DFT results

We ran HSE06 on H_i near the interface of nitrided SiO2 with polar-face 4H-SiC (in amorphous SiO2, 1.2 Å from interface 2 (nitrided SiO2 on C-face 4H-SiC(000-1)), bonded to 1 N for q = +1 and 1 C for q = -1) (remark: one site in one model; the H stays a proton, with its electrons on the stack's own atoms; this method missed its lab check) and found that its isotropic hyperfine constant a_iso for C-13 on the atom carrying the most spin, charge state 0 is 118.6 MHz.